Calculated properties

Formula  Symmetry  Functional  Remark  Formation enthalpy [eV per atom]
ScBr2I  C2/m  PET-OMat-S+D3(BJ) (machine-learned potential)  -  -1.88
Ca3SrTa2O9  P63/m  DFT-LDA  doubtful: it includes the strain energy of another functional's geometry  -3.36
AlZrZn2  P4/mmm  PET-MAD-S 1.6 (machine-learned potential)  doubtful: it relaxed to a cell whose proportions differ from the given one's by over 8%  -0.24
Ba3NBi  P63/mmc  GGA-PBEsol  -  -0.91